Crystal & Space group & Theory & Calculated minimum direct band gap [eV] \\
\hline
tetragonal RbNaH$_2$Cl$_4$ & I422 & mTASK & 9.074 \\